Calculated properties

low-cristobalite SiO₂(101) carrying 4.9 single (Q³) SiOH groups per 100 Å², reaction O-H* + SiHMe3 → O-SiMe3* + H2 (first ligand exchange), 1.63 nm² surface cell by transition-state theory on RPBE//r2SCAN+rVV10 (remark: r2SCAN+rVV10 missed its lab check on barriers) => log10(r/s⁻¹) per free site from the gas at 1 Torr and 100 °C -24.8, log10(r/s⁻¹) per free site from the gas at 1 Torr and 200 °C -19.3, log10(r/s⁻¹) per free site from the gas at 1 Torr and 300 °C -15.7, log10(r/s⁻¹) per free site from the gas at 1 Torr and 400 °C -13.2
Si(111) with one F bonded to every outermost Si atom, etch step (*Si)SiF3 + Br(g) → *Si• + SiBrF3(g) (Br• breaking the last Si-Si back bond; once the site has reacted with 2 F2), surface unit cell of 1.15 nm² by transition-state theory on HSE06-D3(BJ)//r2SCAN+rVV10 with a ωB97M-V cluster correction (remark: r2SCAN+rVV10 missed its lab check on barriers; an adsorbed atom starts beneath the surface; its electronic state is in doubt; semilocal DFT tends to lower or remove radicals' barriers; without the halogen atom's spin-orbit coupling) => log10(rate/s⁻¹) per free site, from the gas at 1 Torr and 25 °C -2.7, log10(rate/s⁻¹) per free site, from the gas at 1 Torr and 250 °C 0.1, log10(rate/s⁻¹) per free site, from the gas at 1 Torr and 600 °C 1.7
β-phase Si₃N₄ (0001) surface functionalized with fluorine at 6.0 atoms/nm² and NH at 6.0 groups/nm², etch step (*N)2(*NH)SiF + CF4(g) → (*N)2SiF2 + *NH(CF3) (CF4 breaking the Si-N back bond (to *NH)), 1.50 nm² supercell by transition-state theory on rev-vdW-DF2//r2SCAN+rVV10 (remark: r2SCAN+rVV10 missed its lab check on barriers; a structure isn't fully relaxed) => log10(r/s⁻¹) for barrier crossing per vacant site from the gas at 1 Torr and 25 °C -67.0, log10(r/s⁻¹) for barrier crossing per vacant site from the gas at 1 Torr and 250 °C -37.5, log10(r/s⁻¹) for barrier crossing per vacant site from the gas at 1 Torr and 600 °C -21.7, log₁₀ of the surface reaction rate constant k (s⁻¹) from the adsorbed state at 25 °C -59.5, log₁₀ of the surface reaction rate constant k (s⁻¹) from the adsorbed state at 250 °C -29.1
adsorbate-free GaAs(110), reaction H2S(g) → SH* + H* (dissociative adsorption; SH goes to the Ga atom and H to the As atom) at two top atoms that face each other across a trough (bare Ga and bare As), surface cell area 1.35 nm² by transition-state theory on rev-vdW-DF2//r2SCAN+rVV10 (remark: r2SCAN+rVV10 missed its lab check on barriers) => log10(rate/s⁻¹) per free site from the gas at 1 Torr, 550 °C 4.5, log10(rate/s⁻¹) per free site from the gas at 1 Torr, 700 °C 4.2, log10 k (s⁻¹) for barrier crossing from the adsorbed state, 400 °C 10.8, log10 k (s⁻¹) for barrier crossing from the adsorbed state, 550 °C 11.1, log10 k (s⁻¹) for barrier crossing from the adsorbed state, 700 °C 11.3
Ge(111), with one H on each top Ge atom, etch step (*Ge)SiH(OH)2 + HCl(g) → *GeH + SiHCl(OH)2(g) (HCl breaking the last Si-Ge back bond), 1.25 nm² cell by transition-state theory on HSE06-D3(BJ)//r2SCAN+rVV10 with a ωB97M-V cluster correction (remark: r2SCAN+rVV10 missed its lab check on barriers) => log10(r/s⁻¹) for barrier crossing per vacant site from the gas at 1 Torr and 25 °C -16.3, log10(r/s⁻¹) for barrier crossing per vacant site from the gas at 1 Torr and 250 °C -8.5, log10(r/s⁻¹) for barrier crossing per vacant site from the gas at 1 Torr and 600 °C -4.2, log₁₀ of the surface reaction rate constant k (s⁻¹) from the adsorbed state at 25 °C -10.9, log₁₀ of the surface reaction rate constant k (s⁻¹) from the adsorbed state at 250 °C -1.2, log₁₀ of the surface reaction rate constant k (s⁻¹) from the adsorbed state at 600 °C 4.0
otherwise H-covered 2×1 surface of 3C-SiC(001), reaction C2H4(g) → C2H4* (addition to dangling bonds; one C atom bonds to the bare site) at a bare Si atom, Si-H at a neighbouring site, 1.52 nm² periodic surface cell by transition-state theory on RPBE//r2SCAN+rVV10 (remark: r2SCAN+rVV10 missed its lab check on barriers) => log10(rate/s⁻¹) per free site from the gas at 1 Torr, 1100 °C 1.6, log10(rate/s⁻¹) per free site from the gas at 1 Torr, 1350 °C 1.9, log10(rate/s⁻¹) per free site from the gas at 1 Torr, 1600 °C 2.1
diamond(100)-(2×1), with one F on each dimer atom, etch step (*C)2(*CF)CF + HF(g) → (*C)(*CF)CF2 + *CH (HF breaking the C-C back bond), 1.01 nm² cell by transition-state theory on HSE06-D3(BJ)//r2SCAN+rVV10 with a ωB97M-V cluster correction (remark: r2SCAN+rVV10 missed its lab check on barriers) => log10(r/s⁻¹) for barrier crossing per vacant site from the gas at 1 Torr and 25 °C -121.3, log10(r/s⁻¹) for barrier crossing per vacant site from the gas at 1 Torr and 250 °C -68.2, log10(r/s⁻¹) for barrier crossing per vacant site from the gas at 1 Torr and 600 °C -39.9
(10-10) face of GaN with all outermost Ga singly NH₂-terminated and all outermost N singly H-terminated, reaction N-H* + WF6 → N-WF5* + HF (first ligand exchange), 0.99 nm² surface cell by transition-state theory on RPBE//r2SCAN+rVV10 (remark: r2SCAN+rVV10 missed its lab check on barriers; other bonds change too) => log10(r/s⁻¹) per free site from the gas at 1 Torr and 400 °C -4.6